{"compound": "1T-platinum diselenide", "space_group": "#164", "system": "isolated sheet, 4-layer slab", "method": "PBE+D3(BJ)", "cleavage energy Ecl [J/m^2]": 0.74}
{"compound": "HfZr2Se6", "space_group": "#148", "system": "isolated sheet, 3-layer slab", "method": "PET-MAD-S 1.6+D3(BJ) (machine-learned potential)", "cleavage energy Ecl [J/m^2]": 0.34}
{"compound": "beta-GaS", "space_group": "P63/mmc", "system": "sheet, 1 layer", "method": "PBE+D3(BJ)", "cleavage energy Ecl [J/m^2]": 0.29}
{"compound": "LaYO2I2", "space_group": "#74", "system": "isolated sheet, 2-layer slab", "method": "r2SCAN+D3(BJ)", "cleavage energy Ecl [J/m^2]": 0.27}
{"compound": "SnBiSbTe4", "space_group": "#160", "system": "isolated sheet, 2-layer slab", "method": "LDA", "cleavage energy Ecl [J/m^2]": 0.30}
{"compound": "CdSiSeTe2", "space_group": "#160", "system": "isolated sheet, 1 ML", "method": "optB88-vdW", "cleavage energy Ecl [J/m^2]": 0.37}
{"compound": "1T-SnSe2", "space_group": "P-3m1", "system": "sheet, 2 layers", "method": "PBE+D3(BJ)", "cleavage energy Ecl [J/m^2]": 0.37}
{"compound": "HfPtS2Se2", "space_group": "Pm", "system": "sheet, 1 layer", "method": "r2SCAN+D3(BJ)", "cleavage energy Ecl [J/m^2]": 0.38}
{"compound": "InGa3Se4", "space_group": "P21/m", "system": "sheet, 2 layers", "method": "r2SCAN+D4", "cleavage energy Ecl [J/m^2]": 0.23}
{"compound": "NdLaTe6", "space_group": "#38", "system": "isolated sheet, 1 ML", "method": "PBE+D3(BJ)", "remark": "doubtful", "cleavage energy Ecl [J/m^2]": 0.54}
{"compound": "Zn3SiSe", "space_group": "#156", "system": "isolated sheet, 3-layer slab", "method": "LDA", "cleavage energy Ecl [J/m^2]": 0.46}
{"compound": "HfVSe4", "space_group": "P2/m", "system": "sheet, 1 layer", "method": "PBE+D3(BJ)", "cleavage energy Ecl [J/m^2]": 0.53}